Simulation summary

- HfSiO4 (I41/amd, #141), Y on the Hf site neighboring B on the Si site (Y_Hf–B_Si), charge -1, spin 1/2, about Cs symmetry, nucleus: O with 1 B at 1.49 Å and 2 Hf at 2.21 to 2.45 Å, 2.04 Å from the atom with the most spin: PBEsol on HSE06 geometries (remark: the sign means little, as η is near 1) ¹⁷O quadrupole coupling constant 8.22 MHz
- α-Al2O3 (R-3c, #167), Hf on the Al site neighboring C on the Al site (Hf_Al–C_Al), charge +1, spin 1/2, about C3 symmetry, nucleus: O with 2 Al at 1.77 to 1.80 Å and 1 Hf at 1.99 Å, 2.65 Å from the atom with the most spin, mean of 3 alike: r²SCAN on HSE06 geometries (remark: this charge is never the stable one) ¹⁷O quadrupole coupling constant -2.86 MHz, net unpaired spin inside the atomic Voronoi polyhedron 0.020 electrons
- m-ZrO2, Ta on the Zr site neighboring Si on the Zr site (Ta_Zr–Si_Zr), charge 0, spin 1/2, about C1 symmetry, nucleus: O with 1 Si at 1.69 Å and 2 Zr at 2.13 to 2.18 Å, 1.69 Å from the atom with the most spin: r²SCAN on HSE06 geometries (remark: this charge is never the stable one) ¹⁷O quadrupole coupling constant 2.16 MHz, net unpaired spin inside the atomic Voronoi polyhedron 0.049 electrons
- ordered Hf0.5Zr0.5O2 (Pc, #7), Sc on the Hf site neighboring F on the O site (Sc_Hf–F_O), polar orthorhombic phase, Hf and Zr in alternate (001) planes, charge -1, spin 1/2, on the O site with 2 Hf and 1 Zr at a mean 2.11 Å, about C1 symmetry, nucleus: O with 2 Hf at 2.13 to 2.27 Å and 2 Zr at 2.14 to 2.17 Å, 2.17 Å from the atom with the most spin: r²SCAN on HSE06 geometries ¹⁷O quadrupole coupling constant 1.15 MHz, net unpaired spin inside the atomic Voronoi polyhedron 0.064 electrons
- m-HfO2, Mg on the Hf site neighboring C on the O site (Mg_Hf–C_O), charge -1, spin 1/2, on the O site with 3 Hf at a mean 2.08 Å, about C1 symmetry, nucleus: O with 1 C at 1.39 Å, 1 Mg at 2.12 Å and 2 Hf at 2.22 to 2.72 Å, 1.39 Å from the atom with the most spin: r²SCAN on HSE06 geometries (remark: this charge is never the stable one) ¹⁷O quadrupole coupling constant -8.36 MHz, net unpaired spin inside the atomic Voronoi polyhedron 0.108 electrons
- cubic Y2O3 (Ia-3), Ca on Y's site next to F on O's site, charge +1, spin 1/2, on the Y site with 6 O at a mean 2.28 Å, about C1 symmetry, nucleus: O with 3 Y at 2.31 to 2.55 Å and 1 Ca at 2.48 Å, with the most spin: r²SCAN on HSE06 geometries ¹⁷O quadrupole coupling constant -11.8 MHz, net unpaired spin inside the atomic Voronoi polyhedron 0.638 electrons
- rutile (TiO2), Pd on the Ti site (Pd_Ti), charge -2, spin 1, about D2h symmetry, nucleus: O with 3 Ti at 1.95 to 1.96 Å, 4.55 Å from the atom with the most spin, mean of 2 alike: r²SCAN on HSE06 geometries ¹⁷O quadrupole coupling constant 1.15 MHz, net unpaired spin inside the atomic Voronoi polyhedron 0.005 electrons
- MgO (Fm-3m), F on O's site next to a vacancy of Mg, charge +1, spin 1, about Cs symmetry, nucleus: O with 5 Mg at 2.04 to 2.08 Å, 3.04 Å from the atom with the most spin, mean of 2 alike: r²SCAN on HSE06 geometries (remark: HSE06, which gave the structure, may spread the hole too far) ¹⁷O quadrupole coupling constant -1.93 MHz, net unpaired spin inside the atomic Voronoi polyhedron 0.157 electrons
- tetragonal GeO2, O vacancy neighboring an O vacancy (V_O–V_O), charge +1, spin 1/2, about C2h symmetry, nucleus: O with 3 Ge at 1.86 to 1.97 Å, 1.97 Å from the atom with the most spin, mean of 4 alike: r²SCAN on HSE06 geometries ¹⁷O quadrupole coupling constant 7.19 MHz, net unpaired spin inside the atomic Voronoi polyhedron 0.045 electrons
- beta-Ga2O3, Au on the Ga site (Au_Ga), charge +1, spin 1/2, on the Ga site with 6 O at a mean 2.00 Å, about C1 symmetry, nucleus: O with 2 Ga at 1.87 to 2.00 Å and 1 Au at 2.00 Å, 2.0 Å from the atom with the most spin: DD-PBE0 on HSE06 geometries (remark: the sign means little, as η is near 1) ¹⁷O quadrupole coupling constant 8.40 MHz
- quartz (SiO2) (P3221, #154), K at an interstitial site neighboring C on the O site (K_i–C_O), charge 0, spin 1/2, about C1 symmetry, nucleus: O with 2 Si at 1.61 Å, 2.74 Å from the atom with the most spin: r²SCAN on HSE06 geometries ¹⁷O quadrupole coupling constant -4.97 MHz, net unpaired spin inside the atomic Voronoi polyhedron 0.009 electrons